Rb3LaF6 [P21/c] was studied in r2SCAN, where its density equals 3.80 g/cm³, its energy above competing phases equals 44 meV/atom and its cohesive energy equals 4.65 eV/atom.
Within rev-vdW-DF2, PdPtS2 [Pmmm, no. 47] is found to have a density of 8.05 g/cm³ and an energy above competing phases of 12 meV/atom.
CaMgPd [Pnma, no. 62] was studied in r2SCAN, where its density equals 4.23 g/cm³, its energy above competing phases equals -22 meV/atom, its cohesive energy equals 3.23 eV/atom and its states at Fermi level equals 0.40 per eV per atom.
elpasolite Rb2NaYF6 [Fm-3m] was studied in r2SCAN, where its density equals 3.83 g/cm³ and its cohesive energy equals 4.78 eV/atom.
CaZn(CO3)2 [R32, no. 155] (no spin) was studied in r2SCAN, where its density equals 3.43 g/cm³ and its cohesive energy equals 5.55 eV/atom. Measurements on CaZn(CO3)2 (minrecordite, dolomite type, R-3) find a density of 3.45 g/cm³ (specific gravity).
TmPt2Cd [Fm-3m, no. 225] was studied in PBE, where its density equals 14.64 g/cm³ and its states at Fermi level equals 0.44 per eV per atom.
Within r2SCAN, SrRhAs [P2_13, no. 198] is found to have a density of 6.34 g/cm³, a cohesive energy of 4.37 eV/atom and a states at Fermi level of 0.23 per eV per atom.
CaNiSn [I4_1md, no. 109] was studied in r2SCAN, where its density equals 5.14 g/cm³, its energy above competing phases equals 94 meV/atom, its cohesive energy equals 3.74 eV/atom and its states at Fermi level equals 0.56 per eV per atom.
Within r2SCAN, NiPtF6 [R-3, no. 148] is found to have a density of 6.42 g/cm³, an energy above competing phases of -86 meV/atom and a cohesive energy of 3.78 eV/atom. In experiments on it, the density is 6.35 g/cm³ (LiSbF6 type, powder).
Nb2ReIr [Fm-3m, no. 225] was studied in r2SCAN, where its density equals 14.45 g/cm³, its cohesive energy equals 7.16 eV/atom and its states at Fermi level equals 1.09 per eV per atom.
CoMoBr3Cl2 [P-1, no. 2] was studied in r²SCAN+rVV10, where its density equals 4.35 g/cm³, its energy above competing phases equals 51 meV/atom and its cohesive energy equals 3.43 eV/atom.
Within r2SCAN, ThNH [F-43m, no. 216] is found to have a density of 9.36 g/cm³ and a cohesive energy of 5.82 eV/atom.
Within r²SCAN+rVV10, bromellite (beryllium oxide) is found to have a density of 3.05 g/cm³ and a cohesive energy of 6.39 eV/atom. As measured, it has a density of 3.01 g/cm³ (α) and a cohesive energy of 1183.1 kJ/mol (298 K, standard enthalpy of atomisation).
ZrVN [P4/nmm, no. 129] was studied in PBE, where its density equals 6.72 g/cm³, its energy above competing phases equals -44 meV/atom, its cohesive energy equals 6.82 eV/atom and its states at Fermi level equals 0.42 per eV per atom.
Within r²SCAN+U, FeThBr6 [P-1] is found to have a density of 4.96 g/cm³ and an energy above competing phases of 69 meV/atom.
Within r2SCAN, NaCl-type cadmium sulfide is found to have a density of 5.92 g/cm³, an energy above competing phases of 80 meV/atom and a cohesive energy of 2.74 eV/atom. Experimentally, CdS (P63mc) has a density of 4.82 g/cm³ (300 K) and a cohesive energy of 132 kcal/mol.
YPtGe [Amm2, no. 38] was studied in r2SCAN, where its density equals 9.47 g/cm³, its energy above competing phases equals 86 meV/atom, its cohesive energy equals 5.71 eV/atom and its states at Fermi level equals 0.67 per eV per atom.
NaAuS2 [P4/mbm] was studied in r2SCAN, where its density equals 5.45 g/cm³ and its cohesive energy equals 3.18 eV/atom.
NaLa2PS2 [P63/mmc] was studied in r2SCAN, where its density equals 4.07 g/cm³, its energy above competing phases equals 25 meV/atom and its cohesive energy equals 5.04 eV/atom.
Within r²SCAN+rVV10, K8Li8Cd3S11 [I-4m2, no. 119] is found to have a density of 2.68 g/cm³, an energy above competing phases of 38 meV/atom and a cohesive energy of 3.24 eV/atom.
RbBa2F5 [C2/c, no. 15] was studied in r2SCAN, where its density equals 4.14 g/cm³, its energy above competing phases equals 73 meV/atom and its cohesive energy equals 4.93 eV/atom.
Within r2SCAN, MgTeS3O12 [R3, no. 146] is found to have a density of 2.81 g/cm³, an energy above competing phases of 43 meV/atom and a cohesive energy of 4.27 eV/atom.
Within r2SCAN, MoCr4GaSi2 [I4/mcm] is found to have a density of 6.44 g/cm³, an energy above competing phases of 99 meV/atom, a cohesive energy of 4.09 eV/atom and a states at Fermi level of 0.59 per eV per atom.
Rb3Ag2F11 [I4/mmm] was studied in r2SCAN, where its density equals 3.88 g/cm³, its energy above competing phases equals -5 meV/atom and its cohesive energy equals 2.98 eV/atom.